Computed values

RPBE//rev-vdW-DF2 gives the reaction CNH* → CN* + H* on Mo(111) an intrinsic activation energy of the surface step, from the adsorbed reactant of 0.96 eV.

rev-vdW-DF2 gives OH* dissociation to H* and O* on the Ru(10-11) surface (remark: this method missed its lab check) an intrinsic activation energy of the surface step, from the adsorbed reactant of 0.73 eV.